Simulation summary

[r²SCAN+rVV10 with HSE06 band edges] rock-salt lead monoselenide (Fm-3m), Li replacing Pb (Li_Pb), in the growth regime where the defect forms most readily: formation energy for EF in the middle of the band gap = -0.09 eV
[r²SCAN with HSE06 band edges] H-type lanthanum pyrosilicate, interstitial H (Hᵢ), in the growth regime where the defect forms most readily: formation energy for EF in the middle of the band gap = 0.93 eV
[r²SCAN with HSE06 band edges] monoclinic Cu₂HfTe₂Se (C2/m), Nb replacing Hf (Nb_Hf), in the growth regime where the defect forms most readily: formation energy for EF in the middle of the band gap = 1.22 eV
[r²SCAN with HSE06 band edges] orthorhombic ZnSiN2 (Pna21), N on Zn's site, in the growth that favours it most: formation energy for EF in the middle of the band gap = 7.69 eV
[r²SCAN with HSE06 band edges] orthorhombic CdZn₄Se₄S (Imm2), N replacing S (N_S), in the growth regime where the defect forms most readily (remark: further charges may be stable): formation energy for EF in the middle of the band gap = 2.00 eV
[r²SCAN with HSE06 band edges] cubic zinc rhodate (Fd-3m), N replacing O (N_O), in the growth regime where the defect forms most readily (remark: further charges may be stable): formation energy for EF in the middle of the band gap = 2.15 eV
[r²SCAN with HSE06 band edges] α-elemental boron, interstitial Li (Liᵢ), in the growth regime where the defect forms most readily (remark: further charges may be stable): formation energy for EF in the middle of the band gap = 1.46 eV
[r²SCAN with HSE06 band edges] CoP3 (Im-3), O on P's site, in the growth that favours it most: formation energy for EF in the middle of the band gap = 2.00 eV